amorphous oxide of In and Ga in the atomic ratio 1:1, O atom (bonded to 3 Ga; 3.24 Å from the defect) at an O vacancy holding one H (charge -1; as H on metal; the missing O was bonded to 3 In and 1 Ga; nearest metals Ga at 1.7 Å, In at 1.8 Å, In at 2.5 Å, Ga at 3.6 Å and Ga at 3.7 Å) by DFT-r2SCAN (remark: such values missed their lab check; a learned potential made the glass; metals trap two of the electrons, and in HSE06 such forms are almost never as stable as charge +1) => C_Q(¹⁷O) 5.00 MHz, electric field gradient asymmetry parameter 0.49
amorphous oxide of In and Zn in the atomic ratio 1:3, O atom (bonded to 1 In and 3 Zn; 2.76 Å from the defect) at an O vacancy holding two H (charge +2; as one H on metal and a hydroxyl; the missing O was bonded to 2 In and 2 Zn; nearest metals Zn at 1.8 Å, Zn at 2.3 Å, In at 2.5 Å, In at 2.6 Å and Zn at 2.8 Å) by LAK on r2SCAN geometries (remark: such values missed their lab check; a learned potential made the glass; the sign means little, as η is near 1) => C_Q(¹⁷O) 0.99 MHz
amorphous In-Ga-Zn oxide (In:Ga:Zn = 1:3:2), O atom (bonded to 1 In, 1 Ga and 1 Zn; to 1 In, 1 Ga and 2 Zn without the defect; 2.49 Å from the defect) at an O vacancy holding one H (charge -1; as H on metal; the missing O was bonded to 2 In, 1 Ga and 1 Zn; nearest metals In at 2.0 Å, In at 2.2 Å, Ga at 2.2 Å, Zn at 2.3 Å and Ga at 3.5 Å) by DFT-r2SCAN (remark: such values missed their lab check; a learned potential made the glass; metals trap two of the electrons, and in HSE06 such forms are almost never as stable as charge +1) => C_Q(¹⁷O) 4.38 MHz, electric field gradient asymmetry parameter 0.29
amorphous 4:1:1 indium-gallium-zinc oxide, O atom (bonded to 1 In, 1 Ga and 1 Zn; 3.31 Å from the defect) at an O vacancy (charge +2; the missing O was bonded to 3 In and 1 Ga; nearest metals Ga at 1.6 Å, In at 2.1 Å, In at 2.5 Å, In at 2.8 Å and In at 3.3 Å) by HSE06 on r2SCAN geometries (remark: such values missed their lab check; a learned potential made the glass) => C_Q(¹⁷O) 3.93 MHz
amorphous In-Ga oxide (In:Ga = 3:1), O atom (bonded to 2 In and 1 Ga; to 2 In and 2 Ga without the defect; 3.25 Å from the defect) at an O vacancy holding two H (charge +2; as one H on metal and a hydroxyl; the missing O was bonded to 1 In and 2 Ga; nearest metals Ga at 1.7 Å, Ga at 2.2 Å, In at 2.4 Å, In at 3.2 Å and Ga at 3.4 Å) by DFT-r2SCAN (remark: such values missed their lab check; a learned potential made the glass; includes a lasting rearrangement of the glass) => C_Q(¹⁷O) 4.57 MHz, electric field gradient asymmetry parameter 0.15
amorphous InGaZnO4 quenched at 270 K/ps, O atom (bonded to 1 In and 2 Ga at 1.88 to 2.15 Å), sample 4, generated by quenching, no defect introduced by HSE06 on r2SCAN geometries (remark: such values missed their lab check; a learned potential made the glass; the sign means little, as η is near 1) => C_Q(¹⁷O) 5.50 MHz
amorphous oxide of In and Zn in the atomic ratio 1:1, O atom (bonded to 3 In; to 4 In without the defect; 1.36 Å from the defect) at interstitial H (charge +1; as a hydroxyl; nearest metals In at 2.6 Å, In at 2.6 Å, In at 2.7 Å, In at 2.8 Å and In at 2.8 Å) by HSE06 on r2SCAN geometries (remark: such values missed their lab check; a learned potential made the glass; includes a lasting rearrangement of the glass) => C_Q(¹⁷O) -3.75 MHz
amorphous Ga-Zn oxide (Ga:Zn = 2:1), O atom (bonded to 3 Ga; 2.67 Å from the defect) at an O vacancy holding one H (charge -1; as H on metal; the missing O was bonded to 2 Ga and 2 Zn; nearest metals Ga at 1.1 Å, Ga at 1.7 Å, Zn at 2.5 Å, Ga at 3.2 Å and Zn at 3.4 Å) by LAK on r2SCAN geometries (remark: such values missed their lab check; a learned potential made the glass; metals trap two of the electrons, and in HSE06 such forms are almost never as stable as charge +1; includes a lasting rearrangement of the glass) => C_Q(¹⁷O) 5.86 MHz